First-principles data

rev-vdW-DF2 run on CH3C(O)2CHC(CH3)O* + O* → CH3C(O)2CHC(CH2)O* + OH* on Mo(111) finished: transition-state C–H bond length for the bond being broken = 1.43 Å, H-O bond length in the transition state (forming bond) = 1.30 Å, imaginary frequency of the transition state (magnitude, rigid slab) = 1461 cm^-1, Bader charge on the adsorbate in the transition state (net) = -2.89 e, ZPE correction to the forward barrier = -0.12 eV
ωB97M-V//r2SCAN+rVV10 run on fluorinated α-Al2O3(0001), with 15.3 F per nm², reaction Al(NMe2)2* + F* → Al vacancy + AlF(NMe2)2(g) at a top Al atom (originally bonded to 3 O and 3 F), 1.37 nm² cell (remark: not checked against measurements; a state may be metastable) finished: desorption energy (E_des) of the etch product = 2.20 eV